First-principles data

Compound	Symmetry	Theory	Result
PbTaScGe3	C2	GGA-PBE	average bond length from Ge to its 10 closest atoms 2.971 angstrom; average bond length from Pb to its 10 closest atoms 2.982 angstrom
Ti4Al3Si4Ge	C2	r²SCAN	average bond length from Ge to its 10 closest atoms 2.747 angstrom; average bond length from Al to its 10 closest atoms 2.739 angstrom